{"formula": "Ca6Mg2Sb2Te5", "sg": "R-3m", "xc": "r²SCAN+rVV10", "bulk modulus B_0 [GPa]": 42}
{"formula": "Ba3 Mo1 O6", "sg": "No. 1", "xc": "r²SCAN", "bulk modulus B_0 [GPa]": 94}
{"formula": "In2 N9 Ti10", "sg": "No. 166", "xc": "r²SCAN", "bulk modulus B_0 [GPa]": 217}
{"formula": "scandium monotelluride (ScTe)", "sg": "No. 225", "xc": "r²SCAN+rVV10", "bulk modulus B_0 [GPa]": 70}
{"formula": "CaNi6InN2", "sg": "Fm-3m", "xc": "r²SCAN", "bulk modulus B_0 [GPa]": 180}
{"formula": "ScTa3N6", "sg": "Ia-3", "xc": "r²SCAN", "bulk modulus B_0 [GPa]": 266}
{"formula": "Bi1 Li1 Mo1 O6 Sr1", "sg": "No. 4", "xc": "r²SCAN", "bulk modulus B_0 [GPa]": 59}
{"formula": "RbLi5Nb6O12", "sg": "P-3", "xc": "r²SCAN", "bulk modulus B_0 [GPa]": 105}
{"formula": "Al5 In7 Sn3 Zr5", "sg": "No. 22", "xc": "LDA", "bulk modulus B_0 [GPa]": 101}
{"formula": "B2 O4 Sn1", "sg": "No. 60", "xc": "r²SCAN", "bulk modulus B_0 [GPa]": 52}
{"formula": "Co3 Ni2 Pd1", "sg": "No. 12", "xc": "r²SCAN", "bulk modulus B_0 [GPa]": 205}
{"formula": "B7 C1 Mn2 Y2", "sg": "No. 26", "xc": "r²SCAN", "bulk modulus B_0 [GPa]": 198}
{"formula": "Ga2 O3 Si1", "sg": "No. 85", "xc": "r²SCAN", "bulk modulus B_0 [GPa]": 35}
{"formula": "LiSc4Fe3Ir8", "sg": "Pm-3m", "xc": "r²SCAN", "bulk modulus B_0 [GPa]": 191}
{"formula": "Cs1 Ga6 Sc12 Te12", "sg": "No. 189", "xc": "r²SCAN+rVV10", "bulk modulus B_0 [GPa]": 33}
{"formula": "Nd2Ru2Al2B", "sg": "I4/mmm", "xc": "r²SCAN", "bulk modulus B_0 [GPa]": 106}
{"formula": "ordered Hf0.2Ti0.8Ni3", "sg": "No. 83", "xc": "r²SCAN", "bulk modulus B_0 [GPa]": 210}
{"formula": "Co3 Sn2 Zn1", "sg": "No. 191", "xc": "r²SCAN", "bulk modulus B_0 [GPa]": 111}
{"formula": "Ni5 Sn1", "sg": "No. 12", "xc": "r²SCAN", "bulk modulus B_0 [GPa]": 188}
{"formula": "VNi4Cu2Pb", "sg": "I-4m2", "xc": "r²SCAN", "bulk modulus B_0 [GPa]": 99}
{"formula": "Li2VCl6", "sg": "R-3", "xc": "r²SCAN+rVV10", "bulk modulus B_0 [GPa]": 20}
{"formula": "Hf1 Os1 V1", "sg": "No. 74", "xc": "r²SCAN", "bulk modulus B_0 [GPa]": 230}
{"formula": "Cr1 Ga2 Te3", "sg": "No. 160", "xc": "r²SCAN+D4", "bulk modulus B_0 [GPa]": 39}
{"formula": "Al2 F1 O5 Sb1", "sg": "No. 62", "xc": "r²SCAN", "bulk modulus B_0 [GPa]": 200}
{"formula": "As1 Si1 Ta1", "sg": "No. 129", "xc": "r²SCAN", "bulk modulus B_0 [GPa]": 170}
{"formula": "C2 Nd24 O35", "sg": "No. 2", "xc": "r²SCAN", "bulk modulus B_0 [GPa]": 128}
{"formula": "TiTaVO7", "sg": "P213", "xc": "r²SCAN", "bulk modulus B_0 [GPa]": 59}
{"formula": "Ni1 Si1 Zn1", "sg": "No. 216", "xc": "r²SCAN", "bulk modulus B_0 [GPa]": 142}
{"formula": "ordered Mg0.5Zn0.5As", "sg": "No. 29", "xc": "r²SCAN+rVV10", "bulk modulus B_0 [GPa]": 62}
{"formula": "As2 Cd2 Sr1", "sg": "No. 62", "xc": "r²SCAN+rVV10", "bulk modulus B_0 [GPa]": 51}
{"formula": "zincblende Sn0.5Ge0.5", "xc": "r²SCAN", "bulk modulus B_0 [GPa]": 54}
{"formula": "In8SeS5Cl6", "sg": "P31m", "xc": "r²SCAN+rVV10", "bulk modulus B_0 [GPa]": 24}